Calculated properties

Task: estimate the r²SCAN with spin–orbit coupling result for strontium calcium iodide (Sr$_3$CaI$_8$) (R$\bar{3}$m).
Answer: energy separation of the spin-split valence bands 0.00 meV, linear-in-k valence-band spin-splitting parameter 0.00 eV Å, spin-orbit-induced spin splitting in the conduction band 0.00 meV and linear spin-splitting coefficient of the conduction band 0.00 eV Å